First-principles data

r2SCAN predicts that a neutral Al-on-Zn antisite (4-fold site) in Sr2Zn3Al5 in P-4m2 (30-atom cell) has a density of states within about 0.4 eV of the Fermi energy of 0.310 states/eV per atom.
PBEsol predicts that intermetallic Ba2PtCuZn6 in R-3m has a density of states within about 0.4 eV of the Fermi energy of 0.511 states/eV per atom.